| Formula | Case | Functional | Result |
|---|---|---|---|
| monoclinic gallium oxide | complex formed by a silicon-on-gallium substitution and a magnesium-on-gallium substitution, charge +1, spin 1/2, on the Ga site with 4 O at a mean 1.84 Å and the Ga site with 6 O at a mean 2.00 Å, about C1 symmetry, nucleus: O with 3 Ga at 1.85 to 1.94 Å, 2.72 Å from the atom with the most spin | PBEsol on HSE06 geometries | ¹⁷O Fermi contact term -5.59 MHz; axial component of the ¹⁷O hyperfine tensor, (A∥ − A_iso)/2 -12.0 MHz; e²qQ/h for ¹⁷O 5.90 MHz; net unpaired spin inside the atomic Voronoi polyhedron 0.075 electrons |
| monoclinic zirconia | complex formed by a tantalum-on-zirconium substitution and a scandium-on-zirconium substitution, charge +1, spin 1/2, about C1 symmetry, nucleus: O with 1 Sc at 2.14 Å and 2 Zr at 2.20 to 2.26 Å, with the most spin | HSE06 | ¹⁷O Fermi contact term -43.6 MHz; axial component of the ¹⁷O hyperfine tensor, (A∥ − A_iso)/2 -123 MHz; e²qQ/h for ¹⁷O -14.8 MHz; electric field gradient asymmetry parameter 0.11; net unpaired spin inside the atomic Voronoi polyhedron 0.843 electrons; net s-electron spin within the atom's projector augmented-wave sphere 0.012 electrons |